Relaxed structures from a DFT study of Y on B's site at the coherent twin boundary on (111) in BAs (F-43m); a rotation twin

They can include metastable forms, forms that only their symmetry keeps from distorting, and reference structures, such as a clean host or a free molecule. Many lattices were held, and may come from another functional. Learned potentials proposed many of the starting structures, and made any amorphous part.

A periodic cell with the fault and a point defect at one site (144 As, 143 B and 1 Y atoms), relaxed in r2SCAN:
288
Lattice="10.1538 -5.8623 0 0 11.7246 0 0 0 33.2042" pbc="T T T"
B 8.39 -2.798 0.014
B 3.535 -0.003 0.014
B 6.77 0.001 0.001
B 8.383 2.804 0.014
B 1.764 3.064 0.014
B 3.385 5.863 0
B 6.619 5.859 0.014
B 1.771 8.666 0.014
As 0 0.001 1.916
As 5.073 -2.928 2.07
As 8.456 -2.919 2.074
As 3.397 -0.001 2.074
As 6.769 0.001 2.072
As 1.697 2.943 2.074
As 5.081 2.935 2.07
As 8.454 2.922 2.074
As 0 5.858 2.07
As 3.384 5.863 2.072
As 6.757 5.862 2.074
As 1.7 8.785 2.074
B 1.67 -0.963 2.718
B 0 1.929 2.718
B 8.484 4.899 2.718
B 6.764 -3.904 2.753
B 5.081 -0.976 2.766
B 8.459 -0.972 2.766
B 3.39 1.958 2.753
B 6.767 1.952 2.766
B 1.694 4.89 2.766
B 5.073 4.886 2.766
B 0 7.811 2.753
B 3.387 7.814 2.766
As 6.77 -3.908 4.825
As 1.691 -0.976 4.799
As 5.078 -0.978 4.833
As 8.462 -0.974 4.834
As 0 1.953 4.799
As 3.384 1.955 4.825
As 6.767 1.954 4.833
As 1.691 4.888 4.833
As 5.075 4.884 4.833
As 8.463 4.887 4.799
As 0 7.817 4.825
As 3.387 7.817 4.833
B 8.466 -4.887 5.502
B 3.38 -1.951 5.512
B 6.77 -1.954 5.519
B 1.689 0.976 5.502
B 5.076 0.977 5.519
B 8.462 0.979 5.519
B 0 3.903 5.512
B 3.384 3.908 5.519
B 6.774 3.912 5.512
B 1.692 6.841 5.519
B 5.078 6.84 5.519
B 0 9.775 5.501
As 8.464 -4.886 7.576
As 3.383 -1.953 7.583
As 6.77 -1.955 7.587
As 1.691 0.976 7.576
As 5.076 0.977 7.587
As 8.462 0.978 7.587
As 0 3.906 7.583
As 3.384 3.907 7.587
As 6.771 3.909 7.582
As 1.692 6.84 7.587
As 5.078 6.839 7.587
As 0 9.773 7.576
B 5.076 -2.93 8.276
B 8.463 -2.934 8.274
B 0.001 0 8.271
B 3.383 0.001 8.274
B 6.77 0 8.277
B 1.692 2.929 8.274
B 5.079 2.932 8.276
B 8.464 2.933 8.274
B 0 5.861 8.276
B 3.385 5.862 8.276
B 6.772 5.863 8.274
B 1.691 8.795 8.274
As 5.077 -2.931 10.369
As 8.463 -2.932 10.368
As 0.001 0 10.365
As 3.384 0 10.367
As 6.77 0 10.369
As 1.693 2.93 10.368
As 5.078 2.931 10.368
As 8.463 2.932 10.367
As 0.001 5.861 10.368
As 3.385 5.862 10.369
As 6.771 5.862 10.367
As 1.692 8.794 10.367
B 8.463 -4.886 11.063
B 3.384 -1.954 11.063
B 6.77 -1.955 11.064
B 1.692 0.976 11.063
B 5.077 0.977 11.063
B 8.462 0.977 11.063
B 0.001 3.907 11.064
B 3.385 3.907 11.063
B 6.77 3.908 11.064
B 1.692 6.839 11.063
B 5.078 6.839 11.063
B 0 9.771 11.063
As 8.463 -4.886 13.131
As 3.385 -1.954 13.131
As 6.77 -1.955 13.131
As 1.693 0.976 13.131
As 5.078 0.977 13.131
As 8.463 0.977 13.131
As 0.001 3.908 13.132
As 3.385 3.908 13.131
As 6.77 3.908 13.132
As 1.693 6.839 13.131
As 5.078 6.839 13.131
As 0.001 9.77 13.131
B 6.77 -3.909 13.822
B 1.693 -0.978 13.822
B 5.078 -0.978 13.821
B 8.462 -0.977 13.822
B 0.001 1.953 13.822
B 3.385 1.953 13.822
B 6.77 1.953 13.821
B 1.693 4.885 13.821
B 5.078 4.885 13.822
B 8.462 4.885 13.822
B 0.001 7.816 13.822
B 3.385 7.816 13.821
As 6.77 -3.908 15.893
As 1.693 -0.977 15.893
As 5.078 -0.977 15.893
As 8.463 -0.977 15.893
As 0.001 1.954 15.893
As 3.385 1.954 15.893
As 6.77 1.954 15.893
As 1.693 4.885 15.893
As 5.078 4.885 15.893
As 8.463 4.885 15.893
As 0.001 7.816 15.893
As 3.385 7.816 15.893
B 5.077 -2.931 16.583
B 8.462 -2.932 16.584
B 0.001 0 16.584
B 3.385 0 16.584
B 6.77 0 16.584
B 1.693 2.931 16.584
B 5.078 2.931 16.583
B 8.462 2.931 16.584
B 0.001 5.862 16.583
B 3.385 5.862 16.583
B 6.77 5.862 16.584
B 1.693 8.793 16.584
As 5.077 -2.931 18.655
As 8.462 -2.931 18.655
As 0.001 0 18.655
As 3.385 0 18.655
As 6.77 0 18.655
As 1.693 2.931 18.655
As 5.078 2.931 18.655
As 8.463 2.931 18.655
As 0.001 5.862 18.655
As 3.386 5.863 18.655
As 6.77 5.862 18.655
As 1.693 8.794 18.655
B 8.462 -4.885 19.346
B 3.385 -1.954 19.346
B 6.769 -1.955 19.345
B 1.693 0.977 19.346
B 5.078 0.978 19.346
B 8.463 0.977 19.345
B 0.001 3.908 19.346
B 3.386 3.908 19.345
B 6.77 3.908 19.346
B 1.693 6.839 19.345
B 5.078 6.84 19.345
B 0.001 9.771 19.346
As 8.462 -4.885 21.418
As 3.384 -1.953 21.418
As 6.769 -1.954 21.417
As 1.693 0.977 21.418
As 5.078 0.978 21.417
As 8.463 0.977 21.417
As 0.001 3.908 21.418
As 3.386 3.908 21.417
As 6.771 3.909 21.418
As 1.692 6.839 21.417
As 5.077 6.841 21.417
As 0.001 9.771 21.418
B 6.77 -3.908 22.109
B 1.692 -0.976 22.109
B 5.077 -0.975 22.106
B 8.461 -0.978 22.106
B 0.001 1.953 22.109
B 3.385 1.954 22.109
B 6.771 1.954 22.106
B 1.694 4.884 22.106
B 5.078 4.887 22.106
B 8.463 4.886 22.109
B 0 7.817 22.109
B 3.383 7.816 22.106
As 6.769 -3.907 24.18
As 1.692 -0.976 24.18
As 5.076 -0.974 24.175
As 8.461 -0.979 24.175
As 0 1.954 24.181
As 3.386 1.955 24.18
As 6.772 1.955 24.175
As 1.694 4.884 24.175
As 5.078 4.888 24.175
As 8.463 4.887 24.18
As 0 7.816 24.18
As 3.383 7.817 24.175
B 5.071 -2.927 24.862
B 8.463 -2.932 24.872
B 0 0 24.877
B 3.383 0 24.872
B 6.77 0.001 24.869
B 1.691 2.931 24.872
B 5.083 2.935 24.862
B 8.462 2.934 24.872
B 0 5.856 24.862
B 3.385 5.863 24.869
B 6.771 5.862 24.872
B 1.692 8.796 24.872
As 5.064 -2.923 26.949
As 5.09 2.939 26.948
As 0 5.848 26.948
As 8.457 -2.932 26.967
As 0 0.001 26.976
As 3.386 0.005 26.967
As 6.77 0 26.963
As 1.697 2.93 26.967
As 8.465 2.929 26.967
As 3.385 5.863 26.963
As 6.768 5.868 26.967
As 1.689 8.791 26.967
B 6.748 -3.895 27.638
B 3.406 1.967 27.638
B 0 7.792 27.638
B 1.688 -0.974 27.672
B 5.074 -0.974 27.659
B 8.461 -0.98 27.659
B 0 1.95 27.672
B 6.773 1.956 27.659
B 1.694 4.882 27.659
B 5.08 4.889 27.659
B 8.467 4.889 27.672
B 3.381 7.818 27.659
As 6.726 -3.882 29.694
As 5.077 -0.969 29.729
As 8.455 -0.98 29.729
As 3.427 1.98 29.694
As 6.775 1.951 29.729
As 1.699 4.883 29.729
As 5.077 4.893 29.729
As 0 7.767 29.694
As 3.379 7.814 29.729
As 1.714 -0.989 29.755
As 0 1.98 29.755
As 8.44 4.874 29.755
B 8.37 -4.831 30.414
B 3.401 -1.962 30.437
B 6.759 -1.94 30.427
B 1.783 1.031 30.414
B 5.093 0.981 30.427
B 8.456 0.962 30.427
B 0 3.927 30.438
B 3.395 3.922 30.427
B 6.754 3.9 30.437
B 1.699 6.825 30.427
B 5.061 6.843 30.427
B 0 9.666 30.414
Y 0 0.001 32.18
As 8.015 -4.627 32.481
As 3.386 -1.954 32.509
As 6.716 -1.886 32.508
As 8.431 0.899 32.508
As 5.161 0.991 32.508
As 2.139 1.236 32.481
As 0 3.911 32.509
As 6.767 3.908 32.509
As 3.438 3.975 32.508
As 1.723 6.761 32.508
As 4.993 6.853 32.508
As 0 9.256 32.481
B 5.069 -2.925 33.199
B 5.085 2.937 33.199
B 0 5.854 33.199

A periodic cell with the fault and a point defect at one site (144 As, 143 B and 1 Y atoms), relaxed in r2SCAN:
288
Lattice="10.1538 -5.8623 0 0 11.7246 0 0 0 33.2042" pbc="T T T"
Y 9.331 5.387 0.328
As 5.094 -2.912 2.056
As 8.481 -2.909 2.064
As 3.416 0.009 2.067
As 6.789 0.019 2.057
As 5.099 2.943 2.055
As 8.512 2.933 2.063
As 1.718 2.952 2.067
As 0.026 5.866 2.056
As 3.411 5.869 2.057
As 6.797 5.903 2.063
As 1.722 8.798 2.063
As 0.158 0.09 2.561
B 6.792 -3.875 2.761
B 5.106 -0.959 2.762
B 8.484 -0.957 2.759
B 3.407 1.966 2.76
B 6.791 1.977 2.751
B 1.724 4.899 2.762
B 5.108 4.891 2.751
B 0.041 7.817 2.76
B 3.415 7.825 2.759
B 1.815 -1.006 2.88
B 0.037 2.073 2.88
B 8.505 4.909 2.86
As 6.796 -3.889 4.838
As 5.11 -0.966 4.841
As 8.489 -0.955 4.841
As 3.414 1.969 4.835
As 6.798 1.973 4.834
As 1.72 4.906 4.842
As 5.109 4.898 4.835
As 0.032 7.828 4.838
As 3.419 7.827 4.841
As 1.779 -0.997 4.92
As 0.027 2.036 4.92
As 8.472 4.89 4.895
B 8.487 -4.857 5.545
B 6.801 -1.936 5.531
B 1.728 0.996 5.545
B 5.106 0.99 5.524
B 8.488 0.996 5.526
B 3.412 3.924 5.524
B 1.726 6.855 5.531
B 5.108 6.85 5.526
B 0.039 9.776 5.545
B 3.452 -1.963 5.584
B 6.783 3.914 5.556
B 0.028 3.968 5.584
As 8.483 -4.869 7.611
As 3.432 -1.954 7.631
As 6.797 -1.942 7.603
As 1.722 0.992 7.61
As 5.103 0.989 7.598
As 8.485 0.992 7.6
As 0.025 3.946 7.631
As 3.41 3.921 7.598
As 6.785 3.915 7.616
As 5.104 6.849 7.601
As 1.719 6.854 7.603
As 0.027 9.778 7.611
B 5.115 -2.927 8.31
B 8.488 -2.912 8.299
B 0.025 0.012 8.291
B 3.415 0.009 8.297
B 6.794 0.013 8.291
B 1.717 2.949 8.297
B 5.095 2.94 8.298
B 8.483 2.942 8.296
B 0.024 5.891 8.31
B 3.41 5.874 8.291
B 6.791 5.872 8.296
B 1.724 8.804 8.299
As 5.103 -2.927 10.393
As 8.481 -2.921 10.388
As 0.02 0.009 10.382
As 3.406 0.008 10.386
As 6.788 0.009 10.383
As 1.713 2.942 10.386
As 5.093 2.938 10.386
As 8.479 2.939 10.386
As 0.019 5.879 10.393
As 3.404 5.871 10.383
As 6.787 5.87 10.386
As 1.714 8.801 10.388
B 8.48 -4.877 11.076
B 3.406 -1.947 11.078
B 6.789 -1.945 11.082
B 1.711 0.985 11.076
B 5.095 0.985 11.079
B 8.477 0.987 11.082
B 0.019 3.92 11.078
B 3.402 3.917 11.079
B 6.786 3.915 11.077
B 1.712 6.849 11.082
B 5.095 6.845 11.081
B 0.018 9.779 11.076
As 8.475 -4.88 13.141
As 3.399 -1.949 13.143
As 6.783 -1.948 13.144
As 1.706 0.982 13.141
As 5.09 0.982 13.143
As 8.473 0.983 13.145
As 0.014 3.915 13.143
As 3.398 3.914 13.143
As 6.782 3.913 13.142
As 1.707 6.845 13.145
As 5.09 6.843 13.144
As 0.013 9.776 13.141
B 6.782 -3.904 13.829
B 1.704 -0.972 13.828
B 5.089 -0.972 13.83
B 8.474 -0.972 13.831
B 0.012 1.959 13.828
B 3.396 1.959 13.828
B 6.781 1.959 13.83
B 1.705 4.89 13.83
B 5.089 4.889 13.831
B 8.474 4.89 13.828
B 0.012 7.822 13.829
B 3.397 7.821 13.831
As 6.776 -3.906 15.896
As 1.699 -0.975 15.896
As 5.083 -0.975 15.897
As 8.468 -0.975 15.897
As 0.007 1.956 15.895
As 3.391 1.956 15.896
As 6.776 1.956 15.897
As 1.699 4.887 15.897
As 5.084 4.887 15.897
As 8.468 4.888 15.896
As 0.006 7.819 15.897
As 3.391 7.819 15.897
B 5.082 -2.93 16.583
B 8.467 -2.93 16.583
B 0.005 0.002 16.583
B 3.39 0.002 16.584
B 6.774 0.001 16.583
B 1.698 2.932 16.584
B 5.082 2.933 16.583
B 8.466 2.933 16.584
B 0.005 5.864 16.583
B 3.39 5.864 16.584
B 6.775 5.864 16.584
B 1.697 8.795 16.584
As 8.461 -2.933 18.651
As 3.384 -0.001 18.651
As 6.768 -0.002 18.651
As 10.153 -0.002 18.651
As 1.692 2.929 18.651
As 5.077 2.93 18.65
As 8.461 2.93 18.652
As 3.384 5.86 18.651
As 6.769 5.861 18.652
As 1.691 8.792 18.651
As 5.076 8.792 18.65
As 0 11.723 18.651
B 6.767 -1.957 19.336
B 10.152 -1.957 19.338
B 1.691 0.975 19.339
B 5.075 0.976 19.337
B 8.459 0.975 19.338
B 3.384 3.905 19.337
B 6.768 3.906 19.339
B 10.152 3.906 19.339
B 1.69 6.837 19.336
B 5.075 6.837 19.338
B 8.46 6.837 19.339
B 3.382 9.768 19.338
As 6.761 -1.96 21.402
As 10.147 -1.96 21.405
As 1.685 0.972 21.406
As 5.069 0.974 21.403
As 8.453 0.972 21.405
As 3.379 3.902 21.403
As 6.763 3.903 21.407
As 10.147 3.903 21.406
As 1.684 6.833 21.403
As 5.069 6.833 21.405
As 8.454 6.834 21.407
As 3.377 9.766 21.405
B 10.146 -3.914 22.093
B 5.069 -0.98 22.088
B 8.451 -0.984 22.088
B 3.377 1.949 22.093
B 6.76 1.948 22.093
B 10.145 1.948 22.092
B 1.687 4.878 22.088
B 5.068 4.878 22.093
B 8.454 4.88 22.094
B 3.374 7.809 22.088
B 6.76 7.811 22.092
B 1.684 10.742 22.093
As 10.141 -3.916 24.16
As 5.063 -0.979 24.152
As 8.445 -0.988 24.151
As 3.372 1.947 24.16
As 6.754 1.946 24.16
As 10.14 1.942 24.158
As 1.683 4.874 24.152
As 5.062 4.876 24.16
As 8.448 4.877 24.16
As 3.368 7.807 24.151
As 6.751 7.81 24.158
As 1.68 10.74 24.16
B 8.446 -2.939 24.843
B 3.372 -0.006 24.848
B 6.756 -0.009 24.849
B 10.141 -0.022 24.831
B 1.681 2.922 24.848
B 8.445 2.921 24.845
B 3.37 5.854 24.849
B 6.752 5.853 24.845
B 1.678 8.784 24.844
B 5.051 8.793 24.831
B 5.062 2.922 24.854
B 10.14 5.854 24.851
As 8.435 -2.942 26.932
As 3.367 -0.007 26.939
As 6.75 -0.011 26.942
As 10.136 -0.038 26.911
As 1.678 2.919 26.939
As 5.054 2.918 26.948
As 8.441 2.913 26.934
As 3.365 5.851 26.942
As 6.743 5.853 26.933
As 10.138 5.853 26.943
As 1.67 8.776 26.932
As 5.036 8.797 26.911
B 10.137 -3.913 27.631
B 5.054 -0.983 27.635
B 8.441 -0.993 27.631
B 3.363 1.941 27.648
B 6.748 1.942 27.639
B 10.133 1.901 27.58
B 1.676 4.868 27.635
B 5.056 4.873 27.639
B 8.441 4.874 27.626
B 3.361 7.807 27.631
B 6.713 7.825 27.58
B 1.68 10.735 27.631
As 10.135 1.886 29.621
As 6.702 7.833 29.62
As 10.14 -3.912 29.697
As 5.053 -0.979 29.709
As 8.441 -0.993 29.704
As 3.347 1.932 29.724
As 6.746 1.939 29.71
As 1.679 4.865 29.709
As 5.053 4.872 29.71
As 8.445 4.875 29.692
As 3.36 7.806 29.704
As 1.683 10.737 29.697
B 8.388 -4.843 30.258
B 0.001 9.685 30.258
B 6.742 -1.954 30.395
B 10.136 -1.962 30.404
B 1.656 0.956 30.445
B 5.048 0.973 30.412
B 8.441 0.958 30.388
B 3.368 3.885 30.412
B 6.757 3.901 30.383
B 1.679 6.815 30.395
B 5.05 6.831 30.388
B 3.369 9.759 30.404
As 8.146 -4.559 32.237
As 0.126 9.334 32.237
As 3.388 -1.955 32.485
As 6.716 -1.885 32.489
As 1.564 0.903 32.539
As 8.428 0.923 32.475
As 5.039 0.987 32.493
As 0.002 3.909 32.485
As 3.376 3.87 32.493
As 6.772 3.908 32.453
As 1.725 6.758 32.489
As 5.014 6.836 32.475
B 8.483 2.845 33.132
B 6.705 5.922 33.131
B 5.07 -2.928 33.181
B 8.408 -2.794 33.178
B 3.336 0.009 33.185
B 6.714 0.027 33.181
B 1.677 2.884 33.185
B 5.076 2.93 33.184
B 3.381 5.801 33.181
B -0.001 5.853 33.181
B 1.785 8.678 33.178

A periodic cell with the fault and a point defect at one site (144 As, 143 B and 1 Y atoms), relaxed in r2SCAN:
288
Lattice="10.1538 -5.8623 0 0 11.7246 0 0 0 33.2042" pbc="T T T"
Y 0.821 11.249 0.326
As 8.436 -2.911 2.065
As 3.356 0.04 2.062
As 6.742 0.005 2.055
As 10.128 0.003 2.055
As 5.06 2.949 2.055
As 8.431 2.934 2.062
As 1.673 2.953 2.062
As 3.365 5.88 2.056
As 6.738 5.871 2.065
As 1.642 8.795 2.062
As 5.054 8.804 2.053
As 9.995 5.952 2.559
B 5.046 -0.972 2.749
B 3.363 7.838 2.75
B 8.431 -0.964 2.76
B 3.362 1.987 2.758
B 6.739 1.961 2.757
B 10.113 1.954 2.758
B 1.67 4.905 2.757
B 5.048 4.903 2.76
B 6.747 7.827 2.758
B 10.117 -3.79 2.878
B 8.339 4.855 2.879
B 1.648 10.771 2.858
As 5.045 -0.965 4.833
As 8.434 -0.957 4.84
As 3.358 1.973 4.836
As 6.734 1.964 4.839
As 10.122 1.965 4.836
As 1.664 4.907 4.839
As 5.044 4.896 4.84
As 3.356 7.835 4.833
As 6.741 7.831 4.833
As 10.127 -3.827 4.918
As 8.376 4.864 4.918
As 1.682 10.752 4.892
B 6.742 -1.939 5.522
B 1.668 1.005 5.543
B 5.046 0.987 5.524
B 8.429 0.993 5.528
B 3.353 3.926 5.529
B 10.116 3.913 5.543
B 1.666 6.858 5.524
B 5.048 6.852 5.522
B 8.427 6.857 5.543
B 10.126 -1.895 5.582
B 6.703 3.9 5.582
B 3.371 9.777 5.555
As 6.744 -1.941 7.596
As 10.129 -1.917 7.629
As 1.672 0.993 7.609
As 5.051 0.987 7.598
As 8.436 0.992 7.601
As 3.358 3.92 7.601
As 6.723 3.909 7.629
As 10.128 3.916 7.609
As 1.669 6.855 7.599
As 5.052 6.852 7.596
As 8.433 6.855 7.608
As 3.37 9.778 7.614
B 10.13 -5.85 8.29
B 8.437 -2.913 8.295
B 3.364 0.01 8.294
B 6.745 0.012 8.288
B 10.131 0.028 8.308
B 1.667 2.95 8.297
B 5.04 2.935 8.307
B 8.432 2.942 8.297
B 3.361 5.875 8.288
B 6.74 5.872 8.295
B 1.672 8.804 8.294
B 5.06 8.802 8.297
As 10.137 -5.853 10.381
As 5.064 -2.924 10.385
As 8.444 -2.919 10.384
As 3.369 0.009 10.384
As 6.752 0.01 10.38
As 10.138 0.018 10.391
As 1.675 2.942 10.386
As 5.054 2.936 10.391
As 8.443 2.94 10.385
As 3.368 5.872 10.381
As 6.75 5.872 10.384
As 1.677 8.802 10.384
B 8.445 -4.876 11.074
B 3.37 -1.946 11.075
B 6.753 -1.944 11.077
B 10.137 -1.942 11.076
B 1.677 0.986 11.075
B 5.061 0.983 11.08
B 8.444 0.987 11.079
B 3.367 3.918 11.08
B 6.75 3.916 11.076
B 10.138 3.917 11.075
B 1.679 6.85 11.08
B 5.06 6.847 11.077
As 8.452 -4.878 13.139
As 3.376 -1.947 13.14
As 6.76 -1.946 13.141
As 10.144 -1.946 13.14
As 1.683 0.984 13.139
As 5.068 0.983 13.142
As 8.451 0.985 13.142
As 3.374 3.916 13.142
As 6.759 3.915 13.14
As 10.145 3.916 13.139
As 1.684 6.847 13.143
As 5.067 6.846 13.141
B 6.76 -3.901 13.826
B 10.145 -3.902 13.826
B 1.684 -0.971 13.826
B 5.068 -0.971 13.828
B 8.453 -0.97 13.828
B 3.376 1.96 13.827
B 6.76 1.961 13.829
B 10.145 1.961 13.827
B 1.683 4.892 13.829
B 5.068 4.892 13.828
B 8.453 4.892 13.825
B 3.377 7.823 13.829
As 6.767 -3.904 15.893
As 10.152 -3.905 15.893
As 1.69 -0.973 15.894
As 5.075 -0.974 15.895
As 8.459 -0.973 15.895
As 3.382 1.958 15.894
As 6.767 1.958 15.895
As 10.152 1.958 15.894
As 1.69 4.889 15.895
As 5.075 4.889 15.895
As 8.46 4.889 15.893
As 3.383 7.82 15.895
B 5.076 -2.928 16.581
B 8.461 -2.928 16.581
B -0.001 0.003 16.581
B 3.383 0.003 16.582
B 6.768 0.003 16.582
B 10.153 0.003 16.582
B 1.691 2.934 16.582
B 5.076 2.934 16.582
B 8.46 2.935 16.581
B 3.383 5.865 16.582
B 6.768 5.866 16.581
B 1.691 8.797 16.582
As 5.081 -2.931 18.648
As 8.466 -2.931 18.648
As 0.005 0 18.649
As 3.389 0 18.649
As 6.774 -0.001 18.649
As 1.697 2.931 18.649
As 5.082 2.931 18.649
As 8.467 2.932 18.649
As 0.005 5.862 18.649
As 3.39 5.863 18.649
As 6.775 5.863 18.648
As 1.697 8.794 18.649
B 8.467 -4.886 19.336
B 3.39 -1.954 19.337
B 6.774 -1.956 19.335
B 1.698 0.976 19.337
B 5.083 0.976 19.336
B 8.468 0.976 19.335
B 0.006 3.907 19.336
B 3.391 3.907 19.335
B 6.775 3.908 19.336
B 1.699 6.839 19.336
B 5.083 6.84 19.334
B 0.006 9.77 19.337
As 8.472 -4.888 21.404
As 3.395 -1.957 21.405
As 6.779 -1.959 21.401
As 1.704 0.974 21.405
As 5.088 0.973 21.403
As 8.474 0.973 21.401
As 0.011 3.904 21.403
As 3.397 3.904 21.401
As 6.781 3.905 21.403
As 1.704 6.836 21.403
As 5.089 6.838 21.401
As 0.011 9.767 21.405
B 6.781 -3.912 22.091
B 1.704 -0.981 22.092
B 5.089 -0.982 22.091
B 8.47 -0.983 22.086
B 0.011 1.95 22.091
B 6.783 1.948 22.086
B 3.398 1.95 22.09
B 1.706 4.88 22.086
B 5.089 4.884 22.086
B 8.474 4.882 22.091
B 0.012 7.811 22.09
B 3.398 7.812 22.091
As 6.789 1.947 24.15
As 1.711 4.876 24.15
As 6.785 -3.914 24.158
As 1.709 -0.984 24.158
As 5.095 -0.985 24.158
As 8.473 -0.987 24.151
As 0.015 1.947 24.158
As 3.405 1.949 24.156
As 5.094 4.884 24.15
As 8.478 4.88 24.158
As 0.017 7.805 24.156
As 3.403 7.809 24.158
B 8.476 -2.939 24.846
B 0.017 -0.007 24.849
B 3.404 -0.009 24.844
B 6.786 -0.006 24.847
B 1.71 2.924 24.841
B 5.105 2.932 24.83
B 8.479 2.923 24.841
B 0.015 5.841 24.83
B 3.401 5.855 24.847
B 6.785 5.857 24.846
B 1.712 8.785 24.843
B 5.095 -2.939 24.852
As 5.1 -2.943 26.946
As 8.478 -2.942 26.937
As 0.016 -0.008 26.941
As 3.411 -0.009 26.932
As 6.79 -0.01 26.94
As 1.72 2.921 26.93
As 5.119 2.935 26.91
As 8.485 2.915 26.93
As 0.019 5.826 26.91
As 3.405 5.852 26.94
As 6.788 5.856 26.937
As 1.715 8.777 26.932
B 6.793 -3.92 27.645
B 1.713 -0.988 27.625
B 5.099 -0.988 27.637
B 8.479 -0.993 27.634
B 6.795 1.945 27.629
B 0.019 1.95 27.629
B 3.442 1.963 27.578
B 1.714 4.87 27.629
B 5.101 4.88 27.634
B 8.476 4.873 27.629
B 0.023 7.765 27.578
B 3.407 7.805 27.637
As 3.452 1.971 29.619
As 0.019 7.749 29.619
As 6.807 -3.93 29.721
As 1.709 -0.987 29.691
As 5.102 -0.99 29.708
As 8.475 -0.998 29.707
As 6.794 1.944 29.702
As 0.014 1.95 29.695
As 1.714 4.869 29.702
As 5.101 4.884 29.707
As 8.472 4.875 29.695
As 3.408 7.802 29.708
B 1.766 1.02 30.256
B -0.001 9.685 30.257
B 8.498 -4.906 30.443
B 3.398 -1.961 30.381
B 6.787 -1.978 30.411
B 5.105 0.969 30.386
B 8.475 0.952 30.393
B 0.018 3.9 30.402
B 3.413 3.909 30.393
B 6.785 3.897 30.402
B 1.714 6.82 30.386
B 5.106 6.836 30.411
As 2.006 1.303 32.235
As 10.028 3.471 32.235
As 6.778 -1.993 32.492
As 10.151 -1.953 32.483
As 8.428 0.895 32.487
As 5.138 0.973 32.474
As 6.766 3.907 32.483
As 3.437 3.977 32.488
As 1.725 6.785 32.474
As 5.114 6.849 32.492
As 8.589 6.765 32.537
As 3.381 9.771 32.451
B 3.448 0.059 33.13
B 1.672 8.707 33.13
B 8.477 -2.979 33.183
B 6.772 -0.062 33.179
B 8.369 2.814 33.176
B 5.084 2.934 33.179
B 1.746 3.067 33.176
B 0 5.852 33.179
B 3.439 5.889 33.179
B 6.817 5.87 33.183
B 5.077 8.792 33.183
